Q: What does LAK give for O on N's site in a stack of monoclinic HfO2(010) between TiN(001) electrodes with 7.5 more O per nm² (in the electrode's outer plane at interface 1, at a site bonded to 5 Ti, 9.4×10¹³ per cm²) (remark: one site in one model)?
A: The Bader effective charge of the O atom (negative = electrons gained) is -1.33 e.